The As_Si–S_Si center in elemental silicon (charge 0, spin 1/2, about Cs symmetry, nucleus: Si with 4 Si at 2.35 to 2.37 Å, 3.75 Å from the atom with the most spin, mean of 2 alike) was studied in HSE06 (remark: the cell is far too small for this state; the isotropic part lacks core polarization), where its principal ²⁹Si hyperfine value (smallest in size) equals -16.9 MHz, its principal ²⁹Si hyperfine value (middle in size) equals -18.1 MHz and its principal ²⁹Si hyperfine value (largest in size) equals -20.1 MHz.

Mg on Si's site next to vanadium (V, which isn't a vacancy) on Si's site in 4H-SiC (P63mc) (4H polytype, charge +1, spin 1, on the hexagonal site of Si and the quasi-cubic site of Si, about Cs symmetry, nucleus: Si with 4 C at 1.86 to 1.89 Å, 1.86 Å from the atom with the most spin, mean of 2 alike) was studied in HSE06 (remark: the isotropic part lacks core polarization), where its principal ²⁹Si hyperfine value (smallest in size) equals 10.3 MHz, its principal ²⁹Si hyperfine value (middle in size) equals 12.2 MHz and its principal ²⁹Si hyperfine value (largest in size) equals 12.4 MHz.